1. H1 Mn2 P2 Rb1 in I4mm: r²SCAN formation energy -0.58 eV/atom
2. orthorhombic LiAgZn2F6 in Immm, #71: r²SCAN volume 11.5 Å³/atom
3. B5 O10 V2 in P321: GGA-PBE volume 9.4 Å³/atom
4. copper gold sulfide (CuAu$_3$S$_2$) in C2/c: r²SCAN density 8.62 g/cm³, energy above competing phases 27 meV/atom, cohesive energy 3.47 eV/atom
5. magnesium bromate in P$\bar{3}$: r²SCAN density 3.64 g/cm³, energy above competing phases 173 meV/atom, cohesive energy 2.88 eV/atom
6. ditantalum pentoxide in Pmmn: r²SCAN bulk modulus 215 GPa
7. Er2Au in Pnma: r²SCAN density 11.73 g/cm³, states at Fermi level 0.78 per eV per atom
8. CrO2Cl2 in P21: r2SCAN+rVV10 density 2.51 g/cm³, energy above competing phases 94 meV/atom, cohesive energy 3.75 eV/atom